Relaxed structures from a DFT study of Zr substituting for Hf at the (110) twin boundary in monoclinic HfO2

They can include metastable forms and reference structures, such as a clean host or a free molecule. Learned potentials proposed many of the starting structures, and made any amorphous part.

A slab (Hf107O216Zr), relaxed in r2SCAN:
324
Lattice="9.7484 7.2311 0 -6.1364 7.2311 0 0 0 44.69" pbc="T T F"
O -2.717 5.873 6.502
O 2.578 5.873 6.502
O 7.873 5.873 6.502
Hf -3.418 7.717 7.152
Hf 1.877 7.717 7.152
Hf 7.171 7.717 7.152
O -1.292 2.353 7.309
O -2.133 9.584 7.309
O 3.161 9.584 7.309
O 1.495 2.412 7.371
Hf -2.542 4.078 7.362
Hf 2.753 4.078 7.362
O -5.164 6.878 7.373
O 0.131 6.878 7.373
O 5.426 6.878 7.373
O 0.654 9.643 7.371
O 5.949 9.643 7.371
Hf 1.912 11.309 7.362
O 1.449 4.515 8.839
O -1.176 4.588 8.81
O 4.119 4.588 8.81
O 0.608 11.746 8.839
O 5.903 11.746 8.839
O 3.277 11.819 8.81
Hf 0.071 2.728 8.885
Hf -0.771 9.959 8.885
Hf 4.524 9.959 8.885
O -3.245 7.281 9.012
O 2.05 7.281 9.012
O 7.345 7.281 9.012
Hf -5.182 6.251 9.261
Hf 0.113 6.251 9.261
Hf 5.408 6.251 9.261
O 0.161 0.857 9.671
O -0.68 8.088 9.671
O 4.615 8.088 9.671
O -1.738 2.52 10.203
O -2.58 9.751 10.203
O 2.715 9.751 10.203
Hf -2.611 4.32 10.635
Hf 2.684 4.32 10.635
Hf 1.842 11.551 10.635
O 0.909 3.198 10.88
Hf -2.485 7.81 10.853
Hf 2.81 7.81 10.853
Hf 8.105 7.81 10.853
O 0.068 10.43 10.88
O 5.362 10.43 10.88
O -1.301 5.998 10.994
O 3.994 5.998 10.994
O 3.153 13.229 10.994
O -3.943 6.091 11.074
O 1.352 6.091 11.074
O 6.647 6.091 11.074
O -3.812 8.25 12.447
O 1.483 8.25 12.447
O 6.778 8.25 12.447
O -0.328 1.057 12.5
O -1.17 8.289 12.5
O 4.125 8.289 12.5
O -2.565 3.885 12.602
O 2.73 3.885 12.602
O 1.889 11.116 12.602
Hf -5.235 6.51 12.701
Hf 0.06 6.51 12.701
Hf 5.355 6.51 12.701
Hf 0.946 2.732 12.86
Hf 0.105 9.963 12.86
Hf 5.4 9.963 12.86
O 0.073 4.537 13.233
O 5.368 4.537 13.233
O 4.527 11.768 13.233
O -1.716 6.256 13.9
O 3.579 6.256 13.9
O 2.738 13.487 13.9
Hf -2.608 8.069 14.233
Hf 2.687 8.069 14.233
Hf 7.982 8.069 14.233
Hf -1.695 4.271 14.425
Hf 3.6 4.271 14.425
Hf 2.759 11.502 14.425
O -4.356 6.877 14.509
O 0.939 6.877 14.509
O 6.234 6.877 14.509
O -0.483 2.495 14.623
O -1.324 9.726 14.623
O 3.971 9.726 14.623
O 2.17 2.559 14.673
O 1.328 9.79 14.673
O 6.623 9.79 14.673
O -2.979 4.719 16.065
O 2.316 4.719 16.065
O -0.336 4.763 16.116
O 4.959 4.763 16.117
O 1.474 11.95 16.065
O 4.117 11.994 16.116
O -2.611 7.64 16.232
O 2.684 7.64 16.232
O 7.979 7.64 16.232
Hf 0.887 2.994 16.309
Hf 0.046 10.225 16.309
Hf 5.341 10.225 16.309
Hf -4.355 6.431 16.511
Hf 0.94 6.431 16.512
Hf 6.235 6.431 16.511
O 0.872 0.996 16.805
O 0.031 8.227 16.805
O 5.326 8.227 16.805
O -0.823 2.747 17.586
O -1.665 9.979 17.586
O 3.63 9.979 17.586
Hf -1.762 4.533 17.863
Hf 3.532 4.533 17.863
Hf 2.691 11.764 17.863
Hf -1.703 7.973 18.031
Hf 3.592 7.973 18.031
Hf 8.887 7.973 18.031
O 1.832 3.285 18.091
O 0.991 10.516 18.091
O 6.286 10.516 18.091
O -0.499 6.205 18.246
O 4.796 6.205 18.246
O 3.954 13.436 18.246
O -3.145 6.257 18.282
O 2.15 6.257 18.282
O 7.444 6.257 18.282
O 0.507 1.175 19.742
O -2.963 8.39 19.702
O -0.334 8.405 19.742
O 2.332 8.39 19.702
O 4.961 8.406 19.742
O 7.626 8.39 19.701
O -1.836 4.201 19.885
O 3.459 4.201 19.885
Hf -4.414 6.673 19.929
Hf 0.881 6.673 19.929
Hf 6.176 6.673 19.929
O 2.617 11.432 19.885
Hf 1.755 2.911 20.09
Hf 0.913 10.142 20.09
Hf 6.208 10.142 20.09
O 0.779 4.664 20.317
O 6.074 4.664 20.317
O 5.233 11.895 20.317
O -0.699 6.48 21.463
O 4.595 6.48 21.463
Hf -1.785 8.206 21.5
Hf 3.51 8.206 21.5
Hf 8.805 8.206 21.5
O 3.754 13.711 21.463
Hf -0.828 4.406 21.721
Hf 4.467 4.406 21.721
O -3.379 6.855 21.665
O 1.916 6.856 21.665
O 7.211 6.856 21.665
Hf 3.625 11.637 21.721
O 0.327 2.64 21.828
O 2.962 2.704 21.803
O -0.514 9.872 21.828
O 2.121 9.935 21.803
O 4.78 9.872 21.828
O 7.416 9.935 21.803
O 0.775 4.764 23.189
O 6.07 4.764 23.189
O 5.229 11.995 23.189
Hf 1.821 3.08 23.463
O -1.831 4.483 23.537
O 3.464 4.483 23.537
Hf 0.979 10.311 23.463
Hf 6.274 10.311 23.463
O 2.623 11.714 23.537
Hf -3.899 6.697 23.625
Hf 1.395 6.697 23.625
Hf 6.69 6.697 23.625
O -2.258 8.104 23.556
O 3.037 8.104 23.556
O 8.332 8.104 23.556
O 1.19 1.15 23.901
O 0.349 8.381 23.901
O 5.644 8.381 23.901
O -2.757 6.318 25.285
O -0.097 6.256 25.26
O 2.538 6.318 25.285
O 5.197 6.256 25.26
O 7.833 6.318 25.284
O 4.356 13.487 25.26
Hf -0.412 0.79 25.372
O 2.332 3.24 25.425
Hf -1.254 8.021 25.372
Hf 4.041 8.021 25.372
O 1.491 10.471 25.425
O 6.786 10.472 25.425
O -0.284 2.864 25.633
Hf -1.367 4.59 25.595
Hf 3.928 4.59 25.594
O -1.125 10.095 25.633
O 4.17 10.095 25.633
Hf 3.086 11.821 25.594
O 1.195 1.047 26.775
O 0.354 8.278 26.775
O 5.649 8.278 26.775
Hf -3.964 6.525 26.995
Hf 1.33 6.525 26.996
Hf 6.625 6.525 26.995
Hf 1.294 3.058 27.159
O -2.263 7.818 27.206
O 3.032 7.818 27.206
O 8.327 7.819 27.205
Hf 0.453 10.289 27.158
Hf 5.748 10.289 27.159
O 0.081 4.791 27.349
O 5.376 4.791 27.348
O 4.534 12.022 27.348
O -2.55 4.771 27.391
O 2.745 4.771 27.391
O 1.904 12.002 27.391
O -0.087 2.592 28.842
O 2.562 2.638 28.813
O -0.929 9.823 28.842
O 4.366 9.823 28.841
O 1.72 9.868 28.813
O 7.015 9.869 28.813
O -3.882 6.893 28.995
O 1.413 6.893 28.996
O 6.708 6.893 28.995
Hf -1.295 4.355 29.069
Hf 4 4.354 29.068
Hf 3.159 11.586 29.068
Hf -2.19 8.152 29.233
Hf 3.105 8.152 29.233
Hf 8.4 8.152 29.232
O -1.242 6.368 29.488
O 4.053 6.368 29.486
O 3.211 13.599 29.486
O 0.433 4.608 30.298
O 5.728 4.608 30.297
O 4.886 11.839 30.297
Hf 1.355 2.815 30.573
Hf 0.513 10.046 30.572
Hf 5.808 10.046 30.572
Hf -4.846 6.617 30.756
Hf 0.448 6.617 30.758
Hf 5.743 6.617 30.756
O -2.211 4.042 30.863
O 3.084 4.043 30.863
O 2.242 11.273 30.862
O 0.077 1.149 30.97
O -3.414 8.322 31.029
O 1.881 8.321 31.029
O 7.176 8.322 31.028
O -0.765 8.38 30.972
O 4.53 8.381 30.971
O -0.921 6.121 32.45
O 4.372 6.122 32.447
O -3.563 6.158 32.418
O 1.73 6.158 32.422
O 7.026 6.157 32.417
O 3.531 13.352 32.447
O 1.37 3.237 32.583
O 0.528 10.467 32.582
O 5.824 10.466 32.583
Hf -2.151 7.878 32.703
Hf 3.143 7.879 32.703
Hf 8.439 7.879 32.701
Hf -2.191 4.453 32.892
Hf 3.102 4.454 32.891
Hf 2.262 11.685 32.889
O -1.281 2.654 33.13
O -2.125 9.885 33.131
O 3.171 9.885 33.131
O 0.409 0.896 33.928
O -0.434 8.127 33.934
O 4.86 8.127 33.931
Hf -4.777 6.335 34.142
Hf 0.516 6.337 34.146
Hf 5.812 6.336 34.14
Hf 0.426 2.926 34.332
Hf -0.416 10.159 34.331
Hf 4.88 10.159 34.332
O -3.077 7.584 34.49
O 2.213 7.588 34.489
O 7.508 7.587 34.486
O -0.758 4.687 34.573
O 4.536 4.688 34.568
O 3.696 11.918 34.568
O -3.414 4.598 34.664
O 1.88 4.599 34.666
O 1.039 11.831 34.662
O 1.666 2.398 35.985
O 0.823 9.635 35.985
O 6.117 9.632 35.987
O -0.964 2.491 36.096
O -1.805 9.733 36.103
O 3.49 9.732 36.103
O -4.718 6.636 36.174
O 0.578 6.636 36.185
O 5.871 6.634 36.174
Hf -2.223 4.173 36.424
Hf 3.067 4.176 36.42
Hf 2.229 11.409 36.415
Hf -3.074 8.007 36.577
Hf 2.218 8.014 36.575
Hf 7.512 8.008 36.574
O -2.095 6.204 36.699
O 3.202 6.208 36.685
O 2.365 13.439 36.679
Hf 0.503 2.596 37.676
Hf -0.336 9.842 37.679
Hf 4.958 9.834 37.681
O -0.575 4.421 37.843
O 4.726 4.447 37.85
Zr -0.434 6.516 37.835
Hf 4.853 6.516 37.804
O 3.889 11.676 37.846
Hf 4.012 13.745 37.803
O 2.021 3.849 38.04
O 1.184 11.089 38.037
O 6.48 11.074 38.045
O -0.776 0.96 38.125
O -1.618 8.207 38.131
O 3.677 8.195 38.126
O -4.402 8.099 38.186
O 0.897 8.124 38.189
O 6.186 8.101 38.185

A slab (Hf107O216Zr), relaxed in r2SCAN:
324
Lattice="9.7484 7.2311 0 -6.1364 7.2311 0 0 0 44.69" pbc="T T F"
O -2.718 5.873 6.501
O 2.577 5.873 6.501
O 7.872 5.873 6.501
Hf -3.419 7.717 7.151
Hf 1.876 7.716 7.151
Hf 7.171 7.717 7.151
O -1.293 2.353 7.309
O -2.134 9.585 7.309
O 3.161 9.585 7.309
O 1.494 2.412 7.371
Hf -2.543 4.078 7.361
Hf 2.752 4.078 7.361
O -5.165 6.877 7.373
O 0.13 6.877 7.373
O 5.425 6.877 7.373
O 0.653 9.643 7.372
O 5.948 9.643 7.371
Hf 1.911 11.31 7.361
O 1.448 4.515 8.839
O -1.177 4.588 8.809
O 4.118 4.588 8.809
O 0.607 11.746 8.839
O 5.902 11.746 8.839
O 3.276 11.819 8.809
Hf 0.07 2.728 8.884
Hf -0.772 9.96 8.884
Hf 4.523 9.959 8.884
O -3.245 7.28 9.011
O 2.05 7.279 9.011
O 7.345 7.28 9.011
Hf -5.183 6.251 9.261
Hf 0.112 6.251 9.261
Hf 5.407 6.251 9.261
O 0.16 0.857 9.67
O -0.681 8.088 9.671
O 4.614 8.088 9.671
O -1.739 2.52 10.202
O -2.581 9.751 10.202
O 2.714 9.751 10.202
Hf -2.612 4.32 10.634
Hf 2.683 4.32 10.635
Hf 1.841 11.551 10.634
O 0.908 3.198 10.88
Hf -2.486 7.81 10.852
Hf 2.809 7.81 10.852
Hf 8.104 7.81 10.852
O 0.067 10.43 10.88
O 5.361 10.429 10.88
O -1.302 5.998 10.994
O 3.993 5.998 10.994
O 3.152 13.229 10.994
O -3.944 6.091 11.074
O 1.351 6.091 11.074
O 6.646 6.091 11.074
O -3.813 8.25 12.447
O 1.482 8.25 12.447
O 6.777 8.25 12.447
O -0.329 1.057 12.5
O -1.171 8.289 12.5
O 4.124 8.289 12.5
O -2.565 3.885 12.601
O 2.73 3.885 12.601
O 1.888 11.116 12.601
Hf -5.236 6.51 12.701
Hf 0.059 6.51 12.701
Hf 5.354 6.51 12.701
Hf 0.945 2.732 12.86
Hf 0.104 9.963 12.859
Hf 5.399 9.963 12.859
O 0.073 4.537 13.233
O 5.368 4.537 13.233
O 4.526 11.768 13.233
O -1.717 6.256 13.9
O 3.578 6.256 13.9
O 2.737 13.487 13.9
Hf -2.609 8.069 14.232
Hf 2.686 8.069 14.232
Hf 7.981 8.069 14.232
Hf -1.695 4.271 14.425
Hf 3.6 4.271 14.425
Hf 2.758 11.502 14.425
O -4.357 6.877 14.509
O 0.938 6.877 14.509
O 6.233 6.877 14.509
O -0.484 2.495 14.623
O -1.325 9.726 14.623
O 3.97 9.726 14.623
O 2.169 2.559 14.672
O 1.328 9.791 14.672
O 6.623 9.79 14.672
O -2.98 4.719 16.064
O 2.315 4.719 16.064
O -0.337 4.763 16.116
O 4.958 4.763 16.116
O 1.473 11.95 16.064
O 4.117 11.994 16.116
O -2.612 7.64 16.231
O 2.683 7.64 16.231
O 7.978 7.64 16.231
Hf 0.886 2.994 16.309
Hf 0.045 10.226 16.309
Hf 5.34 10.226 16.309
Hf -4.356 6.431 16.511
Hf 0.939 6.431 16.511
Hf 6.234 6.431 16.511
O 0.872 0.996 16.805
O 0.03 8.227 16.805
O 5.325 8.227 16.805
O -0.825 2.747 17.585
O -1.666 9.979 17.585
O 3.629 9.979 17.585
Hf -1.763 4.533 17.863
Hf 3.531 4.533 17.863
Hf 2.69 11.765 17.863
Hf -1.704 7.974 18.031
Hf 3.591 7.974 18.031
Hf 8.886 7.973 18.031
O 1.831 3.285 18.09
O 0.99 10.517 18.09
O 6.285 10.517 18.09
O -0.5 6.205 18.246
O 4.795 6.205 18.246
O 3.953 13.436 18.246
O -3.146 6.257 18.281
O 2.149 6.257 18.281
O 7.444 6.257 18.281
O 0.506 1.175 19.741
O -2.964 8.39 19.701
O -0.335 8.406 19.741
O 2.331 8.39 19.701
O 4.96 8.406 19.741
O 7.626 8.39 19.701
O -1.836 4.2 19.884
O 3.459 4.2 19.885
Hf -4.414 6.673 19.928
Hf 0.88 6.673 19.928
Hf 6.175 6.673 19.928
O 2.617 11.431 19.884
Hf 1.754 2.911 20.09
Hf 0.913 10.142 20.09
Hf 6.208 10.142 20.09
O 0.779 4.664 20.317
O 6.074 4.664 20.317
O 5.233 11.895 20.317
O -0.701 6.48 21.461
O 4.593 6.48 21.461
Hf -1.785 8.206 21.5
Hf 3.51 8.206 21.5
Hf 8.804 8.206 21.5
O 3.752 13.711 21.461
Hf -0.829 4.406 21.721
Hf 4.466 4.406 21.721
O -3.38 6.857 21.665
O 1.915 6.857 21.665
O 7.209 6.857 21.665
Hf 3.625 11.637 21.721
O 0.327 2.641 21.828
O 2.962 2.704 21.804
O -0.515 9.872 21.828
O 2.12 9.935 21.803
O 4.78 9.872 21.828
O 7.415 9.935 21.803
O 0.774 4.765 23.188
O 6.069 4.765 23.188
O 5.228 11.996 23.189
Hf 1.82 3.081 23.464
O -1.831 4.484 23.537
O 3.464 4.484 23.537
Hf 0.979 10.312 23.463
Hf 6.274 10.312 23.464
O 2.622 11.716 23.537
Hf -3.899 6.698 23.625
Hf 1.396 6.698 23.625
Hf 6.691 6.698 23.625
O -2.257 8.103 23.556
O 3.038 8.103 23.556
O 8.333 8.104 23.556
O 1.192 1.15 23.902
O 0.35 8.381 23.901
O 5.645 8.382 23.902
O -2.756 6.318 25.285
O -0.097 6.256 25.261
O 2.539 6.318 25.285
O 5.198 6.256 25.26
O 7.834 6.319 25.285
O 4.357 13.488 25.261
Hf -0.411 0.79 25.372
O 2.333 3.241 25.426
Hf -1.253 8.021 25.372
Hf 4.042 8.021 25.372
O 1.492 10.472 25.425
O 6.787 10.472 25.425
O -0.283 2.864 25.632
Hf -1.366 4.59 25.595
Hf 3.928 4.59 25.595
O -1.124 10.096 25.632
O 4.17 10.095 25.632
Hf 3.087 11.821 25.594
O 1.196 1.048 26.776
O 0.354 8.279 26.775
O 5.649 8.279 26.775
Hf -3.964 6.526 26.996
Hf 1.331 6.526 26.996
Hf 6.626 6.526 26.996
Hf 1.295 3.059 27.16
O -2.262 7.82 27.206
O 3.032 7.819 27.206
O 8.327 7.82 27.206
Hf 0.454 10.29 27.159
Hf 5.749 10.29 27.159
O 0.082 4.792 27.349
O 5.377 4.792 27.348
O 4.535 12.023 27.348
O -2.548 4.771 27.391
O 2.746 4.771 27.391
O 1.905 12.003 27.391
O -0.086 2.593 28.843
O 2.562 2.639 28.814
O -0.928 9.824 28.841
O 4.367 9.824 28.842
O 1.722 9.87 28.813
O 7.016 9.87 28.814
O -3.881 6.894 28.995
O 1.414 6.894 28.995
O 6.709 6.894 28.996
Hf -1.294 4.355 29.069
Hf 4.001 4.355 29.069
Hf 3.16 11.587 29.068
Hf -2.189 8.153 29.233
Hf 3.106 8.153 29.233
Hf 8.401 8.153 29.234
O -1.241 6.368 29.488
O 4.053 6.368 29.487
O 3.213 13.6 29.487
O 0.434 4.609 30.298
O 5.728 4.608 30.297
O 4.888 11.84 30.297
Hf 1.355 2.816 30.575
Hf 0.514 10.047 30.572
Hf 5.809 10.047 30.573
Hf -4.845 6.618 30.757
Hf 0.449 6.618 30.757
Hf 5.745 6.618 30.757
O -2.209 4.042 30.864
O 3.084 4.043 30.863
O 2.244 11.274 30.862
O 0.078 1.151 30.972
O -3.413 8.323 31.029
O 1.882 8.323 31.029
O 7.177 8.323 31.029
O -0.763 8.382 30.97
O 4.532 8.381 30.971
O -0.921 6.122 32.449
O 4.375 6.121 32.448
O -3.562 6.158 32.418
O 1.732 6.158 32.419
O 7.028 6.159 32.418
O 3.533 13.355 32.448
O 1.37 3.237 32.586
O 0.53 10.469 32.581
O 5.825 10.469 32.583
Hf -2.151 7.88 32.702
Hf 3.145 7.88 32.702
Hf 8.44 7.881 32.704
Hf -2.19 4.454 32.892
Hf 3.103 4.454 32.89
Hf 2.264 11.686 32.889
O -1.281 2.655 33.135
O -2.122 9.887 33.131
O 3.172 9.885 33.131
O 0.408 0.898 33.934
O -0.431 8.13 33.929
O 4.863 8.128 33.929
Hf -4.777 6.337 34.141
Hf 0.518 6.338 34.143
Hf 5.814 6.338 34.142
Hf 0.427 2.927 34.339
Hf -0.413 10.159 34.331
Hf 4.881 10.159 34.333
O -3.079 7.589 34.486
O 2.217 7.587 34.488
O 7.51 7.588 34.488
O -0.756 4.688 34.572
O 4.536 4.689 34.573
O 3.697 11.918 34.568
O -3.413 4.6 34.666
O 1.882 4.601 34.666
O 1.04 11.83 34.662
O 1.675 2.407 35.991
O 0.826 9.634 35.985
O 6.118 9.632 35.987
O -0.965 2.503 36.111
O -1.799 9.733 36.1
O 3.492 9.73 36.101
O -4.72 6.64 36.171
O 0.575 6.641 36.175
O 5.871 6.638 36.175
Hf -2.224 4.18 36.421
Hf 3.076 4.174 36.41
Hf 2.232 11.407 36.415
Hf -3.08 8.013 36.576
Hf 2.219 8.011 36.576
Hf 7.516 8.009 36.578
O -2.092 6.213 36.683
O 3.201 6.205 36.687
O 2.365 13.436 36.677
Zr 0.507 2.615 37.713
Hf -0.332 9.839 37.68
Hf 4.961 9.833 37.68
O 4.735 4.447 37.845
Hf -0.445 6.529 37.806
Hf 4.854 6.516 37.804
O 3.895 11.674 37.843
Hf 4.014 13.743 37.804
O -0.567 4.465 37.86
O -3.26 3.84 38.044
O 2.041 3.846 38.049
O 1.193 11.079 38.04
O -0.778 0.948 38.133
O -1.618 8.205 38.126
O 3.679 8.195 38.125
O -4.394 8.084 38.193
O 0.893 8.11 38.186
O 6.188 8.102 38.186

A slab (Hf107O216Zr), relaxed in r2SCAN:
324
Lattice="9.7484 7.2311 0 -6.1364 7.2311 0 0 0 44.69" pbc="T T F"
O -2.723 5.873 6.495
O 2.583 5.877 6.497
O 7.87 5.869 6.497
Hf -3.415 7.716 7.147
Hf 7.166 7.712 7.146
Hf 1.877 7.718 7.151
O -1.298 2.355 7.284
O 1.503 2.42 7.334
O -2.13 9.58 7.314
O 3.162 9.582 7.308
Hf -2.546 4.078 7.356
Hf 2.76 4.084 7.355
O -5.166 6.887 7.376
O 0.132 6.876 7.372
O 5.423 6.874 7.372
O 0.654 9.642 7.37
O 5.947 9.641 7.374
Hf 1.912 11.307 7.36
O 1.458 4.517 8.832
O -1.183 4.592 8.803
O 4.124 4.587 8.808
O 0.61 11.745 8.839
O 5.9 11.746 8.836
O 3.278 11.819 8.807
Zr 0.077 2.719 8.866
Hf -0.77 9.957 8.885
Hf 4.524 9.958 8.885
O -3.243 7.28 9.009
O 2.051 7.28 9.01
O 7.349 7.279 9.007
Hf -5.179 6.246 9.261
Hf 0.114 6.249 9.259
Hf 5.409 6.249 9.262
O 0.166 0.853 9.683
O -0.678 8.086 9.672
O 4.617 8.087 9.672
O -1.75 2.515 10.2
O -2.58 9.749 10.201
O 2.714 9.749 10.201
Hf -2.61 4.318 10.632
Hf 2.685 4.318 10.635
Hf 1.843 11.549 10.635
O 0.911 3.205 10.886
Hf -2.484 7.808 10.851
Hf 2.811 7.808 10.852
Hf 8.103 7.809 10.853
O 0.067 10.43 10.881
O 5.359 10.432 10.88
O -1.299 5.995 10.993
O 3.995 5.997 10.994
O 3.154 13.225 10.994
O -3.941 6.09 11.072
O 1.354 6.09 11.073
O 6.648 6.091 11.073
O -3.812 8.249 12.446
O 1.483 8.249 12.447
O 6.777 8.249 12.447
O -0.329 1.057 12.499
O -1.169 8.288 12.499
O 4.125 8.288 12.5
O -2.563 3.883 12.6
O 2.735 3.884 12.602
O 1.891 11.114 12.601
Hf -5.235 6.51 12.7
Hf 0.061 6.509 12.7
Hf 5.355 6.51 12.702
Hf 0.948 2.732 12.86
Hf 0.105 9.962 12.86
Hf 5.4 9.963 12.859
O 0.076 4.537 13.236
O 5.371 4.537 13.235
O 4.529 11.768 13.235
O -1.716 6.255 13.898
O 3.58 6.256 13.9
O 2.738 13.487 13.899
Hf -2.607 8.069 14.232
Hf 2.688 8.069 14.232
Hf 7.983 8.069 14.232
Hf -1.694 4.27 14.424
Hf 3.602 4.27 14.425
Hf 2.76 11.502 14.425
O -4.357 6.878 14.508
O 0.939 6.878 14.509
O 6.234 6.877 14.509
O -0.482 2.495 14.623
O -1.323 9.726 14.623
O 3.971 9.726 14.623
O 2.171 2.559 14.673
O 1.329 9.79 14.672
O 6.624 9.791 14.672
O -2.979 4.719 16.064
O 2.316 4.719 16.064
O -0.336 4.763 16.116
O 4.96 4.763 16.117
O 1.475 11.95 16.064
O 4.118 11.994 16.116
O -2.61 7.639 16.23
O 2.685 7.64 16.231
O 7.98 7.64 16.231
Hf 0.888 2.994 16.308
Hf 0.047 10.225 16.308
Hf 5.341 10.226 16.308
Hf -4.354 6.431 16.51
Hf 0.941 6.431 16.511
Hf 6.236 6.431 16.511
O 0.874 0.996 16.805
O 0.032 8.227 16.805
O 5.327 8.227 16.805
O -0.823 2.747 17.586
O -1.665 9.978 17.585
O 3.631 9.979 17.585
Hf -1.762 4.534 17.862
Hf 3.533 4.533 17.863
Hf 2.692 11.765 17.863
Hf -1.702 7.973 18.03
Hf 3.593 7.974 18.031
Hf 8.888 7.974 18.031
O 1.833 3.285 18.09
O 0.991 10.517 18.09
O 6.286 10.517 18.09
O -0.499 6.205 18.246
O 4.796 6.205 18.246
O 3.955 13.436 18.246
O -3.145 6.257 18.281
O 2.15 6.257 18.281
O 7.445 6.257 18.281
O 0.508 1.174 19.742
O -2.963 8.39 19.701
O -0.334 8.405 19.741
O 2.332 8.39 19.701
O 4.961 8.406 19.741
O 7.627 8.39 19.701
O -1.836 4.201 19.884
O 3.459 4.201 19.885
Hf -4.413 6.673 19.928
Hf 0.882 6.673 19.928
Hf 6.177 6.673 19.929
O 2.618 11.432 19.885
Hf 1.755 2.911 20.089
Hf 0.914 10.142 20.089
Hf 6.209 10.142 20.089
O 0.78 4.664 20.317
O 6.075 4.664 20.317
O 5.233 11.896 20.317
O -0.699 6.481 21.464
O 4.596 6.481 21.464
Hf -1.785 8.206 21.5
Hf 3.51 8.206 21.5
Hf 8.805 8.206 21.501
O 3.754 13.712 21.464
Hf -0.828 4.406 21.721
Hf 4.467 4.406 21.721
O -3.379 6.856 21.665
O 1.916 6.856 21.665
O 7.211 6.856 21.665
Hf 3.626 11.637 21.721
O 0.327 2.641 21.828
O 2.962 2.704 21.802
O -0.514 9.872 21.828
O 2.121 9.935 21.802
O 4.781 9.872 21.828
O 7.416 9.935 21.802
O 0.776 4.765 23.188
O 6.071 4.765 23.188
O 5.23 11.996 23.188
Hf 1.821 3.08 23.463
O -1.829 4.481 23.538
O 3.466 4.481 23.538
Hf 0.98 10.311 23.463
Hf 6.275 10.311 23.463
O 2.624 11.712 23.538
Hf -3.901 6.698 23.625
Hf 1.394 6.698 23.625
Hf 6.688 6.698 23.625
O -2.26 8.105 23.556
O 3.035 8.106 23.557
O 8.33 8.106 23.557
O 1.188 1.151 23.901
O 0.347 8.382 23.902
O 5.641 8.382 23.901
O -2.758 6.318 25.285
O -0.099 6.256 25.26
O 2.536 6.318 25.285
O 5.196 6.256 25.26
O 7.831 6.318 25.285
O 4.354 13.487 25.26
Hf -0.414 0.79 25.373
O 2.328 3.243 25.426
Hf -1.256 8.021 25.373
Hf 4.039 8.021 25.373
O 1.487 10.474 25.426
O 6.782 10.474 25.426
O -0.288 2.863 25.636
Hf -1.369 4.59 25.596
Hf 3.926 4.59 25.596
O -1.13 10.094 25.637
O 4.165 10.094 25.637
Hf 3.084 11.821 25.596
O 1.194 1.048 26.775
O 0.353 8.279 26.775
O 5.648 8.279 26.775
Hf -3.966 6.525 26.996
Hf 1.329 6.525 26.996
Hf 6.624 6.525 26.996
Hf 1.292 3.058 27.16
O -2.264 7.817 27.207
O 3.031 7.817 27.207
O 8.326 7.817 27.207
Hf 0.45 10.289 27.16
Hf 5.745 10.289 27.16
O 0.078 4.792 27.35
O 5.373 4.792 27.35
O 4.532 12.023 27.35
O -2.552 4.771 27.393
O 2.743 4.771 27.393
O 1.902 12.002 27.393
O -0.089 2.592 28.843
O 2.56 2.638 28.814
O -0.931 9.823 28.843
O 4.364 9.823 28.843
O 1.718 9.869 28.814
O 7.013 9.869 28.814
O -3.885 6.894 28.996
O 1.41 6.895 28.996
O 6.705 6.895 28.996
Hf -1.297 4.354 29.07
Hf 3.998 4.354 29.07
Hf 3.157 11.585 29.07
Hf -2.192 8.152 29.234
Hf 3.103 8.152 29.234
Hf 8.398 8.152 29.234
O -1.245 6.367 29.49
O 4.049 6.367 29.49
O 3.208 13.598 29.49
O 0.432 4.608 30.297
O 5.726 4.608 30.297
O 4.885 11.839 30.297
Hf 1.353 2.815 30.574
Hf 0.511 10.046 30.574
Hf 5.806 10.046 30.574
Hf -4.849 6.617 30.758
Hf 0.446 6.617 30.758
Hf 5.741 6.617 30.758
O -2.212 4.04 30.865
O 3.083 4.04 30.865
O 2.241 11.271 30.865
O 0.074 1.149 30.972
O -3.417 8.321 31.031
O 1.878 8.322 31.031
O 7.173 8.322 31.031
O -0.767 8.381 30.972
O 4.528 8.381 30.972
O -0.924 6.121 32.449
O 4.371 6.121 32.449
O -3.565 6.157 32.42
O 1.73 6.157 32.42
O 7.024 6.157 32.42
O 3.53 13.352 32.449
O 1.366 3.237 32.584
O 0.525 10.469 32.584
O 5.82 10.469 32.584
Hf -2.154 7.878 32.704
Hf 3.141 7.878 32.704
Hf 8.436 7.878 32.704
Hf -2.194 4.453 32.892
Hf 3.101 4.453 32.892
Hf 2.26 11.684 32.892
O -1.286 2.653 33.135
O -2.128 9.884 33.135
O 3.167 9.884 33.135
O 0.407 0.896 33.93
O -0.434 8.127 33.93
O 4.861 8.127 33.93
Hf -4.78 6.336 34.143
Hf 0.515 6.336 34.143
Hf 5.81 6.336 34.143
Hf 0.423 2.927 34.334
Hf -0.418 10.158 34.334
Hf 4.877 10.158 34.334
O -3.08 7.584 34.491
O 2.215 7.584 34.491
O 7.51 7.584 34.491
O -0.76 4.687 34.571
O 4.535 4.687 34.571
O 3.693 11.918 34.571
O -3.416 4.597 34.667
O 1.879 4.597 34.667
O 1.037 11.828 34.667
O 1.661 2.399 35.988
O 0.819 9.63 35.988
O 6.114 9.63 35.988
O -0.966 2.499 36.105
O -1.807 9.73 36.105
O 3.488 9.73 36.105
O -4.725 6.637 36.175
O 0.57 6.637 36.175
O 5.865 6.637 36.175
Hf -2.227 4.173 36.421
Hf 3.068 4.173 36.421
Hf 2.227 11.404 36.421
Hf -3.08 8.009 36.579
Hf 2.215 8.009 36.579
Hf 7.51 8.009 36.579
O -2.098 6.204 36.692
O 3.197 6.204 36.692
O 2.355 13.435 36.692
Hf 0.503 2.601 37.683
Hf -0.339 9.832 37.683
Hf 4.956 9.832 37.683
O -0.562 4.444 37.847
O 4.733 4.444 37.847
Hf -0.444 6.515 37.807
Hf 4.85 6.515 37.807
O 3.892 11.675 37.847
Hf 4.009 13.746 37.807
O 2.032 3.837 38.045
O 1.19 11.068 38.045
O 6.485 11.068 38.045
O -0.778 0.963 38.127
O -1.619 8.194 38.127
O 3.676 8.194 38.127
O -4.406 8.1 38.188
O 0.889 8.1 38.188
O 6.184 8.1 38.188
